DFT results

[DFT-HSE06] cubic yttrium(III) oxide in Ia-3, defect pair of germanium substituting for yttrium and hafnium substituting for yttrium, charge -1, spin 1/2, on the Y site with 6 O at a mean 2.28 Å and the Y site with 6 O at a mean 2.28 Å, about C1 symmetry, nucleus: Y with 6 O at 2.20 to 2.35 Å, 3.42 Å from the atom with the most spin (remark: the isotropic part lacks core polarization): isotropic ⁸⁹Y hyperfine coupling a = -9.29 MHz, axial ⁸⁹Y hyperfine coupling b (A∥ = a + 2b) = -1.63 MHz